Computed values

Q: What does r²SCAN give for La4NiAu3 in Pmm2?
A: The D(EF) is 0.82 per eV per atom.

Task: estimate the r²SCAN result for Sn2NaF5 in No. 133.
Answer: electron density-of-states effective mass 1.1 mₑ, 300 K effective density of conduction-band states NC 3e+19 cm^-3, spacing of the two lowest CBs 0.36 eV, hole effective mass 1.9 mₑ, m*_DOS,h 5.7 mₑ and effective DOS Nv (T = 300 K) 3.4e+20 cm^-3